First-principles data

1. CdPt7 (space group Fm-3m), on the lattice of GaPt7: DFT-PBEsol ⟨d$_{NN}$⟩ 2.761 Å, mean distance between the cadmium site and the 12 closest atoms 2.761 Å
2. carbon, freestanding sheet, uniaxial strain of +2.4% in the sheet plane, transverse to the shortest primitive vector: DFT-PBEsol ⟨d$_{NN}$⟩ 1.428 Å, thickness between the outermost atoms 0.000 Å, shortest bond length from C to its first coordination sphere 1.428 Å, d$_{max}$ from C to its first coordination shell 1.450 Å, resulting in-plane strain in the transverse direction -0.409 %
3. ordered Hf$_{0.5}$Zr$_{0.5}$BiBr, freestanding sheet, under an in-plane biaxial strain of +0.5%: DFT-PBE ⟨d$_{NN}$⟩ 2.849 Å, thickness between the outermost atoms 4.270 Å, shortest bond length from Br to its first coordination sphere 2.760 Å, d$_{max}$ from Br to its first coordination shell 2.761 Å
4. B$_{2}$CoPd$_{3}$ (space group #42), lattice fixed to that of CoNi$_{3}$B$_{2}$: DFT-PBE ⟨d$_{NN}$⟩ 2.112 Å, mean distance between the palladium site and the 15 closest atoms 2.468 Å
5. inverse perovskite Ca$_{3}$OSn, [001]–[110] shear strain: +2.25%: DFT-r2SCAN ⟨d$_{NN}$⟩ 2.608 Å, shortest bond length from Ca to its first coordination sphere 2.414 Å, d$_{max}$ from Ca to its first coordination shell 2.414 Å
6. AlBO3 (space group R-3c), on the lattice of GaBO3: DFT-PBEsol ⟨d$_{NN}$⟩ 1.517 Å, mean distance between the aluminum site and the 6 closest atoms 1.988 Å
7. InAlPAs (space group P3m1), on the lattice of InGaPAs: DFT-PBE ⟨d$_{NN}$⟩ 2.496 Å, mean distance between the aluminum site and the 4 closest atoms 2.482 Å
8. Bi$_{5}$SbSe$_{2}$Te$_{7}$ (space group #156), ε$_{biax}$ = +1% in the (0001) plane, all other strains zero: r²SCAN+D3(BJ) ⟨d$_{NN}$⟩ 3.055 Å, shortest bond length from Se to its first coordination sphere 2.904 Å, d$_{max}$ from Se to its first coordination shell 3.120 Å
9. CdS$_{2}$SeZn$_{2}$ (space group #119), +2% strain along the [100] axis, no transverse cell relaxation: DFT-PBEsol ⟨d$_{NN}$⟩ 2.403 Å, shortest bond length from Zn to its first coordination sphere 2.355 Å, d$_{max}$ from Zn to its first coordination shell 2.455 Å
10. AuZn (space group #221), lattice fixed to that of MnZn: DFT-PBE ⟨d$_{NN}$⟩ 2.620 Å, mean distance between the gold site and the 8 closest atoms 2.620 Å
11. ordered Sn$_{0.5}$Ge$_{0.5}$O$_{2}$, freestanding sheet: DFT-PBEsol ⟨d$_{NN}$⟩ 1.963 Å, thickness between the outermost atoms 1.997 Å, a-axis lattice constant 3.031 Å, b lattice parameter 5.259 Å, mean distance between the oxygen site and the 3 closest atoms 2.014 Å
12. L12 Fe$_{3}$Ni, +1% strain along the [001] axis, no transverse cell relaxation: DFT-PBEsol ⟨d$_{NN}$⟩ 2.460 Å, shortest bond length from Ni to its first coordination sphere 2.460 Å, d$_{max}$ from Ni to its first coordination shell 2.473 Å
13. ordered Mo$_{0.5}$W$_{0.5}$N (space group #164), -3.6% strain along the [0001] axis, no transverse cell relaxation: DFT-PBE ⟨d$_{NN}$⟩ 2.152 Å, shortest bond length from W to its first coordination sphere 2.150 Å, d$_{max}$ from W to its first coordination shell 2.150 Å
14. ordered In$_{0.6}$Al$_{0.4}$Sb (space group #119), lattice fixed to that of Ga$_{3}$Al$_{2}$Sb$_{5}$: DFT-PBE ⟨d$_{NN}$⟩ 2.670 Å, mean distance between the indium site and the 4 closest atoms 2.747 Å
15. AgBiLi$_{2}$ (space group #216), +1.5% strain along the [001] axis, no transverse cell relaxation: DFT-r2SCAN ⟨d$_{NN}$⟩ 2.951 Å, shortest bond length from Ag to its first coordination sphere 2.951 Å, d$_{max}$ from Ag to its first coordination shell 2.951 Å
16. ordered In$_{1.5}$Ga$_{0.5}$O$_{3}$ (space group #146), ε$_{biax}$ = +1.6% in the (10$\bar{1}$0) plane, all other strains zero: DFT-PBEsol ⟨d$_{NN}$⟩ 2.070 Å, shortest bond length from In to its first coordination sphere 2.127 Å, d$_{max}$ from In to its first coordination shell 2.319 Å
17. TaMo3N4 (space group P-3m1), on the lattice of VMo3N4: DFT-PBE ⟨d$_{NN}$⟩ 2.136 Å, mean distance between the tantalum site and the 6 closest atoms 2.205 Å
18. rock-salt cerium monocarbide, lattice fixed to that of CeN: DFT-PBEsol ⟨d$_{NN}$⟩ 2.494 Å, mean distance between the carbon site and the 6 closest atoms 2.494 Å
19. Ni2OSI2 (space group Pmm2), +2.4% shear strain between [010] and [001]: rev-vdW-DF2 ⟨d$_{NN}$⟩ 2.349 Å, shortest bond length from S to its first coordination sphere 2.243 Å, d$_{max}$ from S to its first coordination shell 2.352 Å
20. CdCs$_{2}$O$_{6}$Se$_{2}$ (space group #166), ε$_{biax}$ = +1.5% in the (10$\bar{1}$0) plane, all other strains zero: DFT (LDA) ⟨d$_{NN}$⟩ 2.024 Å, shortest bond length from Cd to its first coordination sphere 2.306 Å, d$_{max}$ from Cd to its first coordination shell 2.328 Å
21. CoAg (space group P-6m2), -3% uniaxial strain along [11-20], other dimensions held: DFT-PBE ⟨d$_{NN}$⟩ 2.628 Å, shortest bond length from Co to its first coordination sphere 2.628 Å, d$_{max}$ from Co to its first coordination shell 2.772 Å
22. ReTe$_{4}$V, freestanding sheet: DFT-r2SCAN ⟨d$_{NN}$⟩ 2.681 Å, thickness between the outermost atoms 3.517 Å, a-axis lattice constant 3.533 Å, b lattice parameter 6.153 Å, mean distance between the tellurium site and the 3 closest atoms 2.687 Å
23. C$_{5}$MoNb$_{2}$Ta$_{2}$ (space group #166), ε$_{biax}$ = +3% in the (0001) plane, all other strains zero: DFT-PBE ⟨d$_{NN}$⟩ 2.268 Å, shortest bond length from Mo to its first coordination sphere 2.248 Å, d$_{max}$ from Mo to its first coordination shell 2.248 Å
24. monoclinic hafnium(IV) oxide (space group #14), +3% strain along the [100] axis, no transverse cell relaxation: DFT-PBE (remark: doubtful) ⟨d$_{NN}$⟩ 2.112 Å, shortest bond length from O to its first coordination sphere 2.077 Å, d$_{max}$ from O to its first coordination shell 2.292 Å
25. LaAuO2 (space group R-3m): DFT-PBE (remark: doubtful) ⟨d$_{NN}$⟩ 2.144 Å, c-axis length 18.11 Å, mean distance between the gold site and the 2 closest atoms 2.041 Å
26. alpha-lithium aluminium oxide (space group #166), ε$_{biax}$ = +2.4% in the (0001) plane, all other strains zero: DFT-PBEsol ⟨d$_{NN}$⟩ 1.991 Å, shortest bond length from O to its first coordination sphere 1.941 Å, d$_{max}$ from O to its first coordination shell 2.140 Å
27. tetragonal potassium chlorostannate, ε$_{biax}$ = +3.6% in the (001) plane, all other strains zero: DFT-PBE ⟨d$_{NN}$⟩ 2.669 Å, shortest bond length from Sn to its first coordination sphere 2.474 Å, d$_{max}$ from Sn to its first coordination shell 2.484 Å
28. NiO, sheet: DFT-PBEsol ⟨d$_{NN}$⟩ 1.886 Å, thickness between the outermost atoms 0.000 Å, a-axis lattice constant 2.668 Å, mean distance between the nickel site and the 4 closest atoms 1.886 Å
29. Ge$_{6}$NbTi$_{2}$ (space group #21), ε$_{biax}$ = -3% in the (010) plane, all other strains zero: DFT-r2SCAN ⟨d$_{NN}$⟩ 2.593 Å, shortest bond length from Ge to its first coordination sphere 2.584 Å, d$_{max}$ from Ge to its first coordination shell 2.857 Å
30. AsIn$_{6}$O$_{8}$P (space group #195), lattice fixed to that of Li$_{6}$AsPO$_{8}$: DFT-PBEsol ⟨d$_{NN}$⟩ 1.884 Å, mean distance between the indium site and the 4 closest atoms 2.012 Å
31. h-tungstia (space group #191), [11$\bar{2}$0]–[1$\bar{1}$00] shear strain: +1.5%: DFT-PBE ⟨d$_{NN}$⟩ 1.917 Å, shortest bond length from O to its first coordination sphere 1.910 Å, d$_{max}$ from O to its first coordination shell 1.931 Å
32. Pb3Ti2SnO9 (space group Pm), +1.6% uniaxial strain along [010], other dimensions held: DFT-PBE ⟨d$_{NN}$⟩ 2.028 Å, shortest bond length from Pb to its first coordination sphere 2.449 Å, d$_{max}$ from Pb to its first coordination shell 2.990 Å